InS, 2D form by DFT (PBEsol) -> ionization potential 6.39 eV